Simulation summary

Formula & Symmetry & Case & Functional & Remark & Result \\
\hline
Co₄IrTa & No. 216 & Fe_Co, 1 of 16 replaced & PBEsol+DMFT & - & largest lasting magnetic moment of any d shell in the paramagnetic regime 1.632 μ_B; max. d-shell μ_inst 2.242 μ_B \\
Y₈CGe₃Te₄ & No. 166 & - & PBEsol0 & - & calculated occupied-unoccupied gap 0.161 eV \\
WFe2Ni & I-4m2 & - & PBEsol+SOC & - & electronic DOS in a window of about ±0.2 eV centered on the Fermi energy 0.724 states/eV per atom; maximum spin magnetic moment on a single atom 1.961 μ_B; maximum absolute local orbital moment 0.087 μ_B \\
LaBi3 & - & (100) film, about 9 Å thick ({110} on the underlying tetragonal axes) & DFT (LDA) & - & electronic DOS in a window of about ±0.2 eV centered on the Fermi energy 0.647 states/eV per atom \\
CsCl-type KF (110) & - & d_slab = 13.5 Å & HLE17 & - & electron affinity 0.91 eV \\
VTaN (11-20) & No. 156 & d_slab = 4.5 Å & DFT (r2SCAN) & - & WF 3.63 eV \\
Ti2WSi2 & P4/mbm & (101) surface, 10.6 Å film & hybrid DFT (HSE06) & - & electronic DOS in a window of about ±0.2 eV centered on the Fermi energy 0.343 states/eV per atom \\
Mo₂Ta₂Si₂BC₅ & No. 8 & dopants close together & hybrid DFT (HSE06) & doubtful: it includes the strain energy of another functional's geometry & defect–defect interaction energy (negative if attractive) -6.136 eV \\
VMnRuCo & F-43m & (110) surface, 6.2 Å film & DFT-PBEsol & doubtful & electronic DOS in a window of about ±0.2 eV centered on the Fermi energy 1.050 states/eV per atom; near-E_F spin polarization 11.39 %; maximum spin magnetic moment on a single atom 3.511 μ_B \\
Cu₄Mn₃Ge₂ (10-10) & No. 189 & d_slab = 17.9 Å & DFT-PBEsol & - & calculated band gap 0.00 eV \\
Ni₆Sc₂Si & - & (100) slab, thickness ≈ 8 Å, indices referred to the ordered cell & vdW-DF-cx & - & electronic DOS in a window of about ±0.2 eV centered on the Fermi energy 0.665 states/eV per atom \\
GaInAsSb & No. 25 & In_As[0] (site 3 of 3), supercell of 24 atoms & r²SCAN+D3(BJ)-ATM & doubtful & M_tot per cell 0.296 μ_B; maximum spin magnetic moment on a single atom 0.036 μ_B \\
Tl₃Nd & No. 221 & - & DFT-PBEsol & - & electronic DOS in a window of about ±0.4 eV centered on the Fermi energy 1.900 states/eV per atom; maximum spin magnetic moment on a single atom 3.420 μ_B \\
In₂Pt₅Rh & No. 55 & Pt_Rh[0], supercell of 32 atoms & WC & - & electronic DOS in a window of about ±0.4 eV centered on the Fermi energy 0.776 states/eV per atom \\
SnZrHf (100) & No. 62 & d_slab = 11.7 Å & r²SCAN+SOC & - & electronic DOS in a window of about ±0.2 eV centered on the Fermi energy 1.038 states/eV per atom \\
SbSeCl & No. 186 & As_Se, 1 of 18 replaced & PET-OMat-S+D3(BJ) (machine-learned potential) & - & substitutional energy 1.12 eV \\
SnFeRuZr & No. 216 & - & DFT (r2SCAN) & - & lattice parameter a 6.333 Å; calculated density 9.592 g/cm^3; average distance from each atom to its closest neighbor 2.742 Å; separation of the closest pair of atoms 2.742 Å \\
InAl2P2As & P63mc & (10-10) surface, 3.5 Å film & PBEsol+D3 & - & electron affinity 3.21 eV \\
K2Rh2Se3S & Cm & - & hybrid DFT (HSE06) & - & E_form -0.93 eV atom⁻¹ \\
CuAg₃Co₂ (11-20) & No. 156 & d_slab = 5.4 Å & HSE12s & - & total magnetic moment per atom 0.67 μB/atom \\
layered MoLiO₂ & No. 166 & - & DFT (r2SCAN) & - & volume per atom 8.9 Å^3/atom \\
ordered In₀.₂₅Al₀.₇₅As (11-20) & No. 156 & d_slab = 8.2 Å & N12-SX & - & calculated band gap 2.29 eV \\
Pd₅Ir₂Zn & No. 74 & - & PET-MAD-S 1.6 (machine-learned potential) & - & volume per atom 14.4 Å^3/atom \\
IrAu5 & P-1 & - & DFT-PBEsol & - & electronic DOS in a window of about ±0.4 eV centered on the Fermi energy 0.550 states/eV per atom; near-E_F spin polarization -1.70 % \\